[r2SCAN] Ti2TaAg3Al6 in I4mm, tetragonal, neutral titanium-on-tantalum antisite, 48-atom cell, from the pure elements: formation enthalpy = -0.3 eV
[HSE06] Ba2Zn3In2 in C2/m, monoclinic, neutral interstitial zinc, 28-atom cell, from the pure elements (remark: doubtful: it includes the strain energy of another functional's geometry): formation enthalpy = 0.2 eV
[MACE-MPA-0 (machine-learned potential)] TiAl7 in Fm-3m, cubic, neutral vacancy on the titanium sublattice, 32-atom cell, Ti-rich: formation enthalpy = 2.3 eV
[revTPSS] SnPt2S4Se2 in P3m1, trigonal, neutral selenium-on-tin antisite, 36-atom cell, from the pure elements (remark: doubtful: it includes the strain energy of another functional's geometry): formation enthalpy = 2.0 eV
[PBEsol] Hf4TiCrC4 in C2/m, monoclinic, neutral nitrogen at an interstitial site, 30-atom cell, from the pure elements: formation enthalpy = -3.6 eV
[PBEsol] MgSc4C2S in P-6m2, neutral S-on-C antisite, 32-atom cell, from the pure elements: formation enthalpy = -2.5 eV
[MACE-MPA-0 (machine-learned potential)] Ba2Au3Si in Pmm2, neutral O interstitial, 24-atom cell, from the pure elements: formation enthalpy = -3.8 eV
[r2SCAN] ordered InAs0.4Sb0.6 in Cm, monoclinic, neutral indium-on-antimony antisite (site 1 of 2), 30-atom cell, from the pure elements: formation enthalpy = 1.6 eV
[r2SCAN] Zr6FeBi2 in P31m, neutral Zr vacancy (14-fold site), 27-atom cell, from the pure elements: formation enthalpy = 2.8 eV
[MS0] HfCoNiSi3 in R3m, rhombohedral, neutral vacancy on the silicon sublattice (next to 3 Co and 1 Ni), 24-atom cell, from the pure elements (remark: doubtful: it includes the strain energy of another functional's geometry): formation enthalpy = 1.7 eV
[PBEsol] ordered Ba0.5Sr0.5MgSi in P4mm, tetragonal, neutral strontium-on-magnesium antisite, 24-atom cell, from the pure elements: formation enthalpy = 1.0 eV
[PBEsol] MnRh3Zn4 in P4/mmm, tetragonal, neutral vacancy on the rhodium sublattice (8-fold site), 32-atom cell, from the pure elements: formation enthalpy = 1.0 eV